[r2SCAN meta-GGA] MgTe in R3m, No. 160, point defect As_{Te} (site 1 of 3), 1 in 21: net spin moment of the cell = 1 μB, largest spin moment on one atom = 0.397 μB
[optB88-vdW] InPt₂ScSr in I-4m2, No. 119, point defect Cᵢ (q = 0), 25-atom cell: density of states within about 0.4 eV of the Fermi level = 0.571 states/eV per atom
[DFT (PBEsol)] AsInP₂Se₆ in P2₁, No. 4: mean electron effective mass = 0.31 m_e
[HSE06 hybrid DFT] YNiP in P63/mmc, Fe substituting for Ni, 1 in 12: substitution energy = 1.68 eV
[HSE06 hybrid DFT] Al₄As₃GaP₂ in R3m, No. 160, (11-20)-oriented surface, 4.0 Å film: calculated smallest direct gap = 2.845 eV
[optPBE-vdW] MoPt₄ in I4/mmm, No. 139, point defect Ag_{Pt} (next to 12 Pt), 5% Ag: density of states within about 0.4 eV of the Fermi level = 0.943 states/eV per atom
[HSE06 hybrid DFT] Ge₄MoSi₄W₃ in P4mm, No. 99: density of states within about 0.4 eV of the Fermi level = 0.104 states/eV per atom
[r2SCAN meta-GGA] BaSrBi2NiTe2O12 in R3: largest spin moment on one atom = 1.690 μB, energy of mixing from Ba2Bi2NiTe2O12 and Sr2Bi2NiTe2O12 in the R-3 structure = 4.125 meV/atom
[DFT (PBEsol)] N₇Zr₈ in C2/m, No. 12, point defect V_{N} (q = 0) (site 2 of 4), 30-atom cell, Zr-rich: formation energy = -0.32 eV
[HSE06 hybrid DFT] CoSTe in P3m1, No. 156, two-dimensional crystal, 2 layers: density of states within about 0.2 eV of the Fermi level = 0.313 states/eV per atom
[DFT (PBEsol)] HgSTe₃Zn₃ in P3m1, No. 156, (11-20)-oriented surface, 8.5 Å film: surface energy = 0.13 J/m2
[PET-OMAD-S (machine-learned potential)] Ca2Ag in I4/mcm (remark: without LO-TO splitting): highest zone-center phonon frequency = 179 cm-1